Within PET-MAD-S 1.6 (machine-learned potential), Cd6S3Se2Te (C2/m) is found to have a bulk modulus K of 67 GPa.
Within r2SCAN+rVV10, Pb₆CdTe₇ (I4/mmm, tetragonal) is found to have a formation enthalpy of -0.47 eV/atom.
Within PET-OMAD-S (machine-learned potential), In2Ga3P2Sb3 (R3m) is found to have a lowest zone-center optical phonon frequency (negative if imaginary) of 28.29 cm^-1, an orientation-averaged phonon thermal conductivity at 300 K of 6.745 W/(m K), a 300 K lattice thermal conductivity (LTC) transverse to the c axis of 7.939 W/(m K), a c-axis phonon thermal conductivity κ_ph at T = 300 K of 4.358 W/(m K) and an orientation-averaged phonon thermal conductivity at 300 K for isotopically pure material of 6.804 W/(m K).
Within PET-OMat-S (machine-learned potential), chalcopyrite silver gallium ditelluride (-3% biaxial strain in the (110) plane) (remark: without LO-TO splitting) is found to have a highest Γ-point phonon frequency of 201 cm^-1.
Within PBEsol, GaNbO₄ (gallium orthoniobate) (F4̄3m, cubic) (remark: doubtful) is found to have an electron band mass of 0.88 m0.
Within PBEsol, WMoRh₂ (P4/mmm, tetragonal) is found to have a lowest zone-center optical phonon frequency (negative if imaginary) of 127.2 cm^-1, a phonon resistivity ρ_ph perpendicular to c at T = 300 K of 6.686 μΩ-cm, a phonon resistivity ρ_ph parallel to c at T = 300 K of 7.191 μΩ-cm, a λ of 0.336 and an average distance an electron travels between collisions at 300 K of 13.15 nm.
InY₄Zn₂Al (R3̄m, rhombohedral) was studied in PBEsol, where its formation enthalpy equals -0.43 eV/atom.
Within HSE06, Na2HgSnS3Te (Cm) is found to have a computed direct band gap of 1.680 eV.
Mg₃CdO₄ (R3̄m, rhombohedral) was studied in PBEsol, where its static k value equals 12.8.
Within evGW@r2SCAN, InGa3P4 (P-43m) (on the lattice of InGa3As4) is found to have a computed direct band gap of 1.440 eV.
IrGeTe₄ (P1̄, triclinic) was studied in PBEsol, where its volume equals 25.2 Å³ per atom.
In₂PAs (R3m, rhombohedral) was studied in HSE03, where its computed direct band gap equals 0.581 eV.